DFT results

Compound  Symmetry  Functional  Electron band mass [m_e]
Al1 Ga1 In2 O6  R3, No. 146  vdW-DF-cx  0.21